First-principles data

Ta2NiSe4S2 in C2/m by r²SCAN+rVV10 -> atomic volume 20.7 Å^3/atom
Sc2TiNiIr2Al3 in Amm2 by r²SCAN -> electric field gradient (EFG) V_zz at scandium nuclei 2.48 ×10²¹ V/m², electric field gradient asymmetry η at the scandium nucleus 0.70, magnitude of the Sc quadrupole coupling constant 13.2 MHz, position of the highest-frequency peak in the scandium NQR spectrum 2.68 MHz, electric field gradient (EFG) V_zz at titanium nuclei 3.78 ×10²¹ V/m², electric field gradient asymmetry η at the titanium nucleus 0.26
RbHgUCl6 in P-31c by r²SCAN+rVV10 -> electron effective mass for density of states calculations 20 m_0, N_C (300 K) 2.3e+21 cm⁻³, gap to the next-higher conduction band in the same spin channel 0.00 eV, effective mass of a hole (m*_h) 3.6 m_0, hole density-of-states effective mass 3.3 m_0, hole effective density of states (Nv) at 300 K 1.5e+20 cm⁻³
Y2RuAuAl4 in Amm2 by r²SCAN -> per-atom electron population of the occupied Al(3p) states 2.2, occupied Al 3p band center relative to the Fermi level -2.89 eV
C30H30O4 in P-1 by r²SCAN -> non-SOC r2SCAN band gap 1.21 eV
K3Mo2O7Br in P6_3/mmc by r²SCAN -> m_e* 6.10 m_0
Heusler SmAg2In by r²SCAN -> ω_p 4.67 eV, rms electron group velocity at E_F 7.31 ×10⁵ m/s, electrical resistivity times electron MFP 17.2 ×10⁻¹⁶ Ω m²
RbCuPS4 in I4/mcm by r²SCAN+rVV10 -> atomic volume 28.2 Å^3/atom
La5Ni6Ga11 in Cmmm by r²SCAN -> d_NN(Ni–Ga) 2.43 angstrom, d_NN(La–Ni) 2.78 angstrom
TlScMo2O8 in P-3m1 by r²SCAN -> electron effective mass for density of states calculations 3.5 m_0, N_C (300 K) 1.6e+20 cm⁻³, splitting between the lowest and second-lowest conduction bands 0.00 eV, effective mass of a hole (m*_h) 1.9 m_0, hole density-of-states effective mass 2.6 m_0, hole effective density of states (Nv) at 300 K 1.1e+20 cm⁻³
Mg6In2Al in P-62m by r²SCAN -> lightness in the CIE L*a*b* color space 93, a* (CIELAB colour) 0.00, CIELAB b* -1, CIE 1976 a,b chroma 1
CaAu4Cd2 in I4/mmm by r²SCAN -> per-atom electron population of the occupied Au(5d) states 9.8, occupied Au 5d band center relative to the Fermi level -4.60 eV, per-atom electron population of the occupied Cd(4d) states 10, occupied Cd 4d band center relative to the Fermi level -9.40 eV
RbYBe2F8 in C2/m by r²SCAN -> d_NN(Be–F) 1.48 angstrom, d_NN(Y–F) 2.17 angstrom, d_NN(Rb–F) 2.88 angstrom
RbAuS in Cmcm by r²SCAN + SOC -> VB spin splitting 0.00 meV, k-linear spin-splitting coefficient of the valence band 0.00 eV Å, CB spin splitting 0.00 meV, spin-splitting coefficient α_CB 0.00 eV Å
Na3MnGa3O8 in R-3m by r²SCAN+U -> d_NN(Mn–O) 1.92 angstrom, d_NN(Ga–O) 1.99 angstrom, d_NN(Na–O) 2.36 angstrom
ZrNb4Mo in C2/m by r²SCAN -> lightness in the CIE L*a*b* color space 80, a* (CIELAB colour) 2, CIELAB b* 1, CIE 1976 a,b chroma 2
ThRhGa in P-62m by r²SCAN -> imaginary part of the dielectric constant due to interband transitions at 0.5 eV 78, imaginary part of the dielectric constant due to interband transitions at 0.75 eV 54, imaginary part of the dielectric constant due to interband transitions at 1 eV 38, imaginary part of the dielectric constant due to interband transitions at 1.25 eV 29, imaginary part of the dielectric constant due to interband transitions at 1.5 eV 27, imaginary part of the dielectric constant due to interband transitions at 2 eV 19
TiNb6Ga in Amm2 by r²SCAN -> elastic stiffness C44 20.6 GPa, elastic stiffness C55 42.3 GPa, elastic stiffness C66 39.6 GPa
Ti2NbZn in P4/mmm by r²SCAN -> magnitude of the Nb quadrupole coupling constant 37.0 MHz, position of the highest-frequency peak in the niobium NQR spectrum 6.17 MHz, electric field gradient (EFG) V_zz at zinc nuclei -4.94 ×10²¹ V/m², electric field gradient asymmetry η at the zinc nucleus 0.00, magnitude of the Zn quadrupole coupling constant 14.6 MHz, position of the highest-frequency peak in the zinc NQR spectrum 4.37 MHz
SrCaCo(PO4)2 in P-1 by r²SCAN+U -> elastic stiffness C24 -3.7 GPa, elastic stiffness C25 5.0 GPa, elastic stiffness C26 4.6 GPa, elastic stiffness C34 15.2 GPa, elastic stiffness C35 9.2 GPa, elastic stiffness C36 3.8 GPa
Tl2U3O8(TeO3)2 in P-1 by r²SCAN -> m_e* 39.00 m_0
ScIrPdZn in F-43m by r²SCAN -> lightness in the CIE L*a*b* color space 79, a* (CIELAB colour) 2, CIELAB b* 12, CIE 1976 a,b chroma 12
V2WRu9 in R3m by r²SCAN -> ΔE_f -0.09 eV per atom
KSrZnF6 in Imma by r²SCAN -> ΔE_f -2.96 eV per atom
YI3 in R-3 by r²SCAN+rVV10 shifted to the HSE06 gap -> RI (long-wavelength limit) 2.09, electronic part of the relative permittivity (ε_el) 4.36, index of refraction at 589 nm 2.18, long-wavelength birefringence 0.025, birefringence Δn at 589 nm 0.033, Abbe's number 15
KCN7 in P2_1/c by r²SCAN -> average K Bader charge 0.89 e, average C Bader charge 1.52 e, average N Bader charge -0.34 e
Y4NiRu2 in R-3m by r²SCAN -> d_NN(Y–Ru) 2.89 angstrom, d_NN(Y–Ni) 2.93 angstrom
Rb2Pd3P2 in C2 by r²SCAN+rVV10 -> average Rb Bader charge 0.76 e, average Pd Bader charge -0.26 e, average P Bader charge -0.37 e
Nb2IrZn in Pmmm, 193Ir Mössbauer effect by r²SCAN -> Ir isomer shift relative to Ir metal 0.97 mm/s
Sc5MgAl3 in P63/mcm by r²SCAN -> ω_p 2.22 eV, rms electron group velocity at E_F 2.33 ×10⁵ m/s, electrical resistivity times electron MFP 26.5 ×10⁻¹⁶ Ω m², minimum unscreened plasma frequency 1.57 eV, plasma frequency along the direction where it is highest 3.13 eV, product of resistivity and electron mean free path along the most favourable axis 13.7 ×10⁻¹⁶ Ω m²
AgMnSnS4 in Imma by r²SCAN -> electric field gradient (EFG) V_zz at silver nuclei 1.20 ×10²¹ V/m², electric field gradient asymmetry η at the silver nucleus 0.69, electric field gradient (EFG) V_zz at manganese nuclei -0.85 ×10²¹ V/m², electric field gradient asymmetry η at the manganese nucleus 0.31, magnitude of the Mn quadrupole coupling constant 6.82 MHz, position of the highest-frequency peak in the manganese NQR spectrum 2.01 MHz
YNbB3 in P21/m by r²SCAN -> unscreened Drude ħω_p 3.23 eV, unscreened plasma energy (minimum over polarisation directions) 2.17 eV, lowest plasmon excitation energy 19.31 eV, α_s (opaque sample) 47 %, fraction of daylight transmitted by a 10-nm-thick film 26 %, spectral extent of optical hyperbolicity 0.00 eV